BaCl<sub>3</sub>Rb (space group R3c) by r²SCAN+rVV10 shifted to the HSE06 gap => static refractive index n(0) 1.58, high-frequency dielectric constant 2.48, 589 nm refractive index 1.59, birefringence in the long-wavelength limit 0.010, birefringence at 589 nm 0.011, Abbe number V<sub>d</sub> 46
C<sub>9</sub>H<sub>10</sub>ClN<sub>3</sub>O (space group P-1) by r²SCAN+rVV10 shifted to the HSE06 gap => static refractive index n(0) 1.74, high-frequency dielectric constant 3.04, 589 nm refractive index 1.77, birefringence in the long-wavelength limit 0.247, birefringence at 589 nm 0.274, Abbe number V<sub>d</sub> 33